crystal & space group & method & result \\
\hline
Ba₃Si₆O₁₂N₂ & No. 147 & DFT-r2SCAN & per cent change in a-axis length for a unit-cell volume change of 1 per cent 0.25; percentage lattice strain Δc/c at 1% volume dilatation 0.50 \\
Y5ScN6 & C2/m & DFT-r2SCAN & per cent change in a-axis length for a unit-cell volume change of 1 per cent 0.33; percentage b-axis strain at 1% volumetric strain 0.34; percentage lattice strain Δc/c at 1% volume dilatation 0.33 \\
CaMg₂CrN₄ (calcium magnesium chromium nitride) & No. 31 & DFT-r2SCAN & per cent change in a-axis length for a unit-cell volume change of 1 per cent 0.08; percentage b-axis strain at 1% volumetric strain 0.47; percentage lattice strain Δc/c at 1% volume dilatation 0.45 \\
ZnIn₂SnAs₄ (zinc indium tin arsenide) & No. 121 & r2SCAN+rVV10 & per cent change in a-axis length for a unit-cell volume change of 1 per cent 0.34; percentage lattice strain Δc/c at 1% volume dilatation 0.31 \\
stannite-type ZnCu₂GeTe₄ & - & r2SCAN+rVV10 & per cent change in a-axis length for a unit-cell volume change of 1 per cent 0.34; percentage lattice strain Δc/c at 1% volume dilatation 0.32 \\
MgCo₆P₄ (magnesium cobalt phosphide) & No. 187 & DFT-r2SCAN & per cent change in a-axis length for a unit-cell volume change of 1 per cent 0.33; percentage lattice strain Δc/c at 1% volume dilatation 0.34 \\
CuPt-ordered Ga₀.₅Al₀.₅As & - & DFT-r2SCAN & per cent change in a-axis length for a unit-cell volume change of 1 per cent 0.34; percentage lattice strain Δc/c at 1% volume dilatation 0.33 \\
Ta₂BiO₆F & No. 74 & DFT-r2SCAN & per cent change in a-axis length for a unit-cell volume change of 1 per cent 0.26; percentage b-axis strain at 1% volumetric strain 0.35; percentage lattice strain Δc/c at 1% volume dilatation 0.39 \\
ordered Ge₀.₇₅Si₀.₂₅ & No. 115 & DFT-r2SCAN & per cent change in a-axis length for a unit-cell volume change of 1 per cent 0.34; percentage lattice strain Δc/c at 1% volume dilatation 0.33 \\
Rh-Hg compound RhHg₂ & No. 123 & DFT-r2SCAN & per cent change in a-axis length for a unit-cell volume change of 1 per cent 0.38; percentage lattice strain Δc/c at 1% volume dilatation 0.24 \\
W-Pt compound WPt₂ & No. 71 & DFT-r2SCAN & per cent change in a-axis length for a unit-cell volume change of 1 per cent 0.36; percentage b-axis strain at 1% volumetric strain 0.30; percentage lattice strain Δc/c at 1% volume dilatation 0.35 \\
LiMnFeF₆ (lithium manganese iron fluoride) & No. 150 & r2SCAN+U & per cent change in a-axis length for a unit-cell volume change of 1 per cent 0.29; percentage lattice strain Δc/c at 1% volume dilatation 0.41 \\